Calculated properties

## BGa2InN4 (Pm)
optB88-vdW results
hole effective mass mh* harmonically averaged over directions: 0.396 m₀

## BeS2SeZn2 (P3m1)
mBJ results
hole effective mass mh* harmonically averaged over directions: 0.521 m₀

## Ge2SbScTe5 (P3m1), under +1.5% shear between [1-100] and [0001]
rVV10 results
hole effective mass mh* harmonically averaged over directions: 0.161 m₀
strain energy: 0.581 meV/atom
shearing stress: 0.408 GPa

## CdMnSeTe (R3m), ε_[0001] = +2%, uniaxial
DFT (PBEsol) results
remark: not the ground state; doubtful: the gap is so narrow that the bands may be inverted
hole effective mass mh* harmonically averaged over directions: 0.108 m₀